{"formula": "Zn-site Si with added H close to the a-Al2O3/a-InGaZn4O7 interface", "case": "2.6 Å into the amorphous InGaZn4O7 from interface 1", "xc": "HSE", "remark": "one site in one model; one charge is only metastable; the glass itself may hold the carrier; includes a wider rearrangement of the stack; this method missed its lab check", "transition level above valence band of amorphous InGaZn4O7 (+3/+2) [eV]": 2.86}